Simulation summary

Calculations on a two-dimensional (2D) nanosheet of Ge2MoCrSe6 with r²SCAN (remark: not the ground state) yield a CBM depth below vacuum of 4.93 eV.